Crystal; Symmetry; System; Method; Remark; Strain-induced shift in formation energy under -2% in-plane biaxial strain on (001), q = -2, EF = E_VBM [meV]
beta-Ga2O3; C2/m; In on Ga's site next to interstitial O, in its lowest form at each charge; HSE06; "it may have changed its form; not checked against measurements"; 378
monoclinic HfO₂; -; hydrogen–lanthanum complex (Hᵢ–La_Hf), ground-state configuration in each charge state; HSE06; "it may have changed its form; not checked against measurements"; 446